DFT results

When triclinic GaTi3O6 (P-1, No. 2) is calculated with r2SCAN+U, the computed smallest valence-to-conduction band separation at the same k-point is 0.75 eV.
When trigonal PtSi2P4 (P-3, No. 147) is calculated with r2SCAN+rVV10, the theoretical density is 4.81 g/cm3, the E_compound − E_competing phases is 54 meV per atom and the cohesive energy is 4.66 eV per atom.
We ran DFT-r2SCAN on the cubic MnIrBe2(111) surface (Fm-3m, No. 225) and found that its surface energy is 2.30 J m⁻².
We ran r2SCAN+U on Ni2CoMoO6 (P-1) and found that its enthalpy of formation is -1.47 eV per atom.
We ran DFT-r2SCAN on the ThCr2Si2-type SrCo2Si2(105) surface (NM calculation) and found that its surface energy is 1.40 J m⁻².
When triclinic IrSe3 (P-1, No. 2) (NM calculation) is calculated with r2SCAN+rVV10, the computed band gap is 0.00 eV.
When monoclinic CuNi3O4 (C2/m, No. 12) is calculated with r2SCAN+U, the atomic volume is 9.3 Å^3/atom.
We ran DFT-r2SCAN on rhombohedral BaZrSnO5 (R-3m, No. 166) and found that its computed smallest valence-to-conduction band separation at the same k-point is 1.98 eV.
We ran r2SCAN+U on MnFeO3 (C2/c) and found that its largest local moment is 3.87 μB, its μ_0M is 0.00 T and its magnetic energy difference ΔE = E_other − E_FM (lowest-energy other order) is -150.7 meV per magnetic atom.
We ran DFT-r2SCAN on the (331) surface of ZrRuSe (F-43m) and found that its surface energy is 1.47 J m⁻².
When triclinic Ag2Zn2O5 (P1, No. 1) is calculated with DFT-r2SCAN, the largest local moment is 0.57 μB, the μ_0M is 0.00 T and the unsigned degree of spin polarisation at E_F is 0.00 %.
When triclinic Hg2MnF6 (P-1, No. 2) is calculated with r2SCAN+U+rVV10, the magnetic moment per atom is 0.00 μB per atom.